Experimentally, HfP2O7 (Pa-3) has a density of 4.278 g/cm³ (X-ray). Within r²SCAN, HfP2O7 (Pa-3) is found to have a shear modulus of 54.4 GPa, a Young's modulus of 145 GPa, a Poisson ratio of 0.33, a density of 3.91 g/cm³, a hydrostatic bulk modulus of 141 GPa and a universal anisotropy index of 0.58. Within r²SCAN, La7Ni16 (I-42m) is found to have a shear modulus of 27.6 GPa, a Young's modulus of 76.2 GPa, a Poisson ratio of 0.38, a density of 8.36 g/cm³, a hydrostatic bulk modulus of 106 GPa and a universal anisotropy index of 0.60.